Computed values

r2SCAN meta-GGA run on low-density amorphous InGaZnO4 (5.24 g/cm³), O atom (bonded to 1 Ga and 2 Zn; to 1 In, 1 Ga and 2 Zn without the defect; 3.18 Å from the defect) at an O vacancy (charge +2; the missing O was bonded to 2 In and 2 Zn; nearest metals In at 2.4 Å, Zn at 2.4 Å, Zn at 2.5 Å, In at 2.7 Å and Ga at 3.4 Å) (remark: not checked against measurements; a learned potential made the glass; without the cell's charged background, about 0.2 eV higher per unit of positive charge; with the core hole its sign may differ) finished: O 1s XPS binding energy shift (initial-state approximation) referenced to the mean of all O sites in the defect-free film = -0.03 eV, initial-state O 1s core-level shift (CLS) from the same atom's binding energy in the pristine structure = -0.17 eV
r2SCAN meta-GGA run on a-InGaZnO (In:Ga:Zn = 1:3:6), O atom (bonded to 1 Ga and 3 Zn; 2.78 Å from the defect) at an O vacancy holding two H (charge 0; as two H on metals; the missing O was bonded to 1 In, 1 Ga and 1 Zn; nearest metals Ga at 2.2 Å, Zn at 2.2 Å, In at 2.3 Å, Zn at 3.3 Å and Zn at 3.5 Å) (remark: not checked against measurements; a learned potential made the glass; with the core hole its sign may differ) finished: O 1s XPS binding energy shift (initial-state approximation) referenced to the mean of all O sites in the defect-free film = 0.13 eV, initial-state O 1s core-level shift (CLS) from the same atom's binding energy in the pristine structure = -0.23 eV
r2SCAN meta-GGA run on In-Zn-O in the amorphous phase (In:Zn at. ratio 1:3), O atom (bonded to 3 In and 1 Zn; 3.52 Å from the defect) at an O vacancy (charge +2; the missing O was bonded to 1 In and 3 Zn; nearest metals Zn at 2.1 Å, In at 2.2 Å, Zn at 2.3 Å, Zn at 2.4 Å and In at 3.4 Å) (remark: not checked against measurements; a learned potential made the glass; includes a lasting rearrangement of the glass; without the cell's charged background, about 0.2 eV higher per unit of positive charge; with the core hole its sign may differ) finished: O 1s XPS binding energy shift (initial-state approximation) referenced to the mean of all O sites in the defect-free film = 0.48 eV, initial-state O 1s core-level shift (CLS) from the same atom's binding energy in the pristine structure = -0.22 eV
r2SCAN meta-GGA run on amorphous In-Ga-Zn oxide (In:Ga:Zn = 1:3:2), O atom (bonded to 2 In and 2 Zn; 3.45 Å from the defect) at interstitial H (charge -1; as H on metal; nearest metals Ga at 1.5 Å, Zn at 2.5 Å, In at 2.5 Å, Ga at 3.0 Å and Zn at 3.4 Å) (remark: not checked against measurements; a learned potential made the glass; usually not the lowest form at this charge; without the cell's charged background, about 0.2 eV higher per unit of positive charge; with the core hole its sign may differ) finished: O 1s XPS binding energy shift (initial-state approximation) referenced to the mean of all O sites in the defect-free film = -0.36 eV, initial-state O 1s core-level shift (CLS) from the same atom's binding energy in the pristine structure = -0.06 eV
r2SCAN meta-GGA run on Ga-Zn-O in the amorphous phase (Ga:Zn at. ratio 1:1), O atom (neighbours Ga at 1.78 Å (which has 4 O), Ga at 1.82 Å (3 O); 3.84 Å from the defect) at an O vacancy holding one H (charge -1; as H on metal; the missing O was bonded to 2 Ga and 2 Zn; nearest metals Zn at 1.9 Å, Ga at 2.1 Å, Ga at 2.1 Å, Zn at 2.2 Å and Zn at 3.2 Å) (remark: not checked against measurements; a learned potential made the glass; metals trap two of the electrons, and in HSE06 such forms are almost never as stable as charge +1; without the cell's charged background, about 0.2 eV higher per unit of positive charge; with the core hole its sign may differ) finished: O 1s XPS binding energy shift (initial-state approximation) referenced to the mean of all O sites in the defect-free film = -1.18 eV, initial-state O 1s core-level shift (CLS) from the same atom's binding energy in the pristine structure = -1.56 eV
r2SCAN meta-GGA run on Ga-Zn-O in the amorphous phase (Ga:Zn at. ratio 1:5), O atom (bonded to 3 Zn; 2.77 Å from the defect) at interstitial H (charge +1; as a hydroxyl; nearest metals Zn at 2.3 Å, Zn at 2.4 Å, Zn at 2.5 Å, Zn at 2.7 Å and Zn at 3.0 Å) (remark: not checked against measurements; a learned potential made the glass; without the cell's charged background, about 0.2 eV higher per unit of positive charge; with the core hole its sign may differ) finished: O 1s XPS binding energy shift (initial-state approximation) referenced to the mean of all O sites in the defect-free film = -0.89 eV, initial-state O 1s core-level shift (CLS) from the same atom's binding energy in the pristine structure = 0.05 eV
r2SCAN meta-GGA run on a-InGaZnO (In:Ga:Zn = 3:1:2), O atom (bonded to 2 In and 1 Ga; 3.36 Å from the defect) at interstitial H (charge -1; as a hydroxyl; nearest metals Ga at 2.4 Å, In at 2.6 Å, In at 2.7 Å, Zn at 3.3 Å and In at 3.6 Å) (remark: not checked against measurements; a learned potential made the glass; it may ionize in a larger cell; metals trap two of the electrons, and in HSE06 such forms are almost never as stable as charge +1; without the cell's charged background, about 0.2 eV higher per unit of positive charge; with the core hole its sign may differ) finished: O 1s XPS binding energy shift (initial-state approximation) referenced to the mean of all O sites in the defect-free film = -0.23 eV, initial-state O 1s core-level shift (CLS) from the same atom's binding energy in the pristine structure = 0.12 eV
r2SCAN meta-GGA run on a-InGaZnO (In:Ga:Zn = 3:2:1), O atom (bonded to 1 In, 2 Ga and 1 Zn; to 1 In and 2 Ga without the defect; 3.53 Å from the defect) at an O vacancy (charge 0; the missing O was bonded to 2 In and 1 Zn; nearest metals In at 1.6 Å, In at 2.3 Å, Ga at 2.8 Å, Zn at 2.9 Å and Ga at 3.4 Å) (remark: not checked against measurements; a learned potential made the glass; with the core hole its sign may differ) finished: O 1s XPS binding energy shift (initial-state approximation) referenced to the mean of all O sites in the defect-free film = 0.47 eV, initial-state O 1s core-level shift (CLS) from the same atom's binding energy in the pristine structure = 0.01 eV
r2SCAN meta-GGA run on a-InGaZnO (In:Ga:Zn = 5:1:3), O atom (bonded to 1 In, 1 Ga and 2 Zn; 3.30 Å from the defect) at interstitial H (charge +1; as a hydroxyl; nearest metals In at 2.6 Å, Zn at 2.6 Å, In at 2.6 Å, In at 2.6 Å and In at 2.7 Å) (remark: not checked against measurements; a learned potential made the glass; without the cell's charged background, about 0.2 eV higher per unit of positive charge; with the core hole its sign may differ) finished: O 1s XPS binding energy shift (initial-state approximation) referenced to the mean of all O sites in the defect-free film = 0.26 eV, initial-state O 1s core-level shift (CLS) from the same atom's binding energy in the pristine structure = 0.08 eV
r2SCAN meta-GGA run on a-InGaZnO (In:Ga:Zn = 2:1:1), O atom (bonded to 1 In and 2 Ga; 3.89 Å from the defect) at an O vacancy holding one H (charge +1; as H on metal; the missing O was bonded to 1 In, 1 Ga and 1 Zn; nearest metals Ga at 1.8 Å, In at 2.3 Å, Zn at 2.6 Å, Ga at 3.3 Å and Zn at 3.5 Å) (remark: not checked against measurements; a learned potential made the glass; without the cell's charged background, about 0.2 eV higher per unit of positive charge; with the core hole its sign may differ) finished: O 1s XPS binding energy shift (initial-state approximation) referenced to the mean of all O sites in the defect-free film = 0.11 eV, initial-state O 1s core-level shift (CLS) from the same atom's binding energy in the pristine structure = 0.04 eV
r2SCAN meta-GGA run on a-InGaZnO (In:Ga:Zn = 1:1:2), O atom (bonded to 1 In and 2 Zn; 3.58 Å from the defect) at interstitial H (charge -1; as H on metal; nearest metals Ga at 1.6 Å, Zn at 1.9 Å, Zn at 2.3 Å, In at 3.0 Å and Zn at 3.2 Å) (remark: not checked against measurements; a learned potential made the glass; usually not the lowest form at this charge; includes a lasting rearrangement of the glass; without the cell's charged background, about 0.2 eV higher per unit of positive charge; with the core hole its sign may differ) finished: O 1s XPS binding energy shift (initial-state approximation) referenced to the mean of all O sites in the defect-free film = -0.06 eV, initial-state O 1s core-level shift (CLS) from the same atom's binding energy in the pristine structure = 0.05 eV
r2SCAN meta-GGA run on amorphous In-Ga-Zn oxide (In:Ga:Zn = 5:1:6), O atom (bonded to 3 In and 1 Zn; 2.95 Å from the defect) at an O vacancy (charge 0; the missing O was bonded to 1 In and 3 Zn; nearest metals In at 1.5 Å, Zn at 1.8 Å, Zn at 1.9 Å, Zn at 2.6 Å and Zn at 3.0 Å) (remark: not checked against measurements; a learned potential made the glass; with the core hole its sign may differ) finished: O 1s XPS binding energy shift (initial-state approximation) referenced to the mean of all O sites in the defect-free film = 0.03 eV, initial-state O 1s core-level shift (CLS) from the same atom's binding energy in the pristine structure = 0.01 eV
r2SCAN meta-GGA run on amorphous In-Zn oxide (In:Zn = 5:1), O atom (bonded to 3 In and 1 Zn; 2.60 Å from the defect) at an O vacancy holding two H (charge 0; as two H on metals; the missing O was bonded to 4 In and 1 Zn; nearest metals Zn at 1.7 Å, In at 2.4 Å, In at 2.6 Å, In at 2.7 Å and In at 2.7 Å) (remark: not checked against measurements; a learned potential made the glass; with the core hole its sign may differ) finished: O 1s XPS binding energy shift (initial-state approximation) referenced to the mean of all O sites in the defect-free film = -0.02 eV, initial-state O 1s core-level shift (CLS) from the same atom's binding energy in the pristine structure = 0.09 eV
r2SCAN meta-GGA run on amorphous In-Ga-Zn oxide (In:Ga:Zn = 4:1:1), O atom (bonded to 1 In, 2 Ga and 1 Zn; 3.05 Å from the defect) at an O vacancy holding one H (charge -1; as H on metal; the missing O was bonded to 2 In and 1 Ga; nearest metals In at 1.7 Å, In at 1.8 Å, In at 2.1 Å, In at 3.0 Å and In at 3.6 Å) (remark: not checked against measurements; a learned potential made the glass; it may ionize in a larger cell; metals trap two of the electrons, and in HSE06 such forms are almost never as stable as charge +1; without the cell's charged background, about 0.2 eV higher per unit of positive charge; with the core hole its sign may differ) finished: O 1s XPS binding energy shift (initial-state approximation) referenced to the mean of all O sites in the defect-free film = -0.05 eV, initial-state O 1s core-level shift (CLS) from the same atom's binding energy in the pristine structure = 0.07 eV
r2SCAN meta-GGA run on In-Zn-O in the amorphous phase (In:Zn at. ratio 1:1), O atom (bonded to 1 In and 3 Zn; 2.89 Å from the defect) at interstitial H (charge -1; as H on metal; nearest metals Zn at 1.7 Å, In at 1.8 Å, In at 3.1 Å, Zn at 3.1 Å and In at 3.3 Å) (remark: not checked against measurements; a learned potential made the glass; usually not the lowest form at this charge; includes a lasting rearrangement of the glass; without the cell's charged background, about 0.2 eV higher per unit of positive charge; with the core hole its sign may differ) finished: O 1s XPS binding energy shift (initial-state approximation) referenced to the mean of all O sites in the defect-free film = -0.01 eV, initial-state O 1s core-level shift (CLS) from the same atom's binding energy in the pristine structure = -0.09 eV
r2SCAN meta-GGA run on a-InGaZnO (In:Ga:Zn = 1:2:1), O atom (bonded to 2 In, 1 Ga and 1 Zn; 2.93 Å from the defect) at an O vacancy holding one H (charge +1; as H on metal; the missing O was bonded to 1 Ga and 3 Zn; nearest metals Zn at 1.7 Å, Zn at 1.9 Å, Zn at 2.1 Å, Ga at 2.7 Å and In at 3.5 Å) (remark: not checked against measurements; a learned potential made the glass; without the cell's charged background, about 0.2 eV higher per unit of positive charge; with the core hole its sign may differ) finished: O 1s XPS binding energy shift (initial-state approximation) referenced to the mean of all O sites in the defect-free film = -0.09 eV, initial-state O 1s core-level shift (CLS) from the same atom's binding energy in the pristine structure = 0.18 eV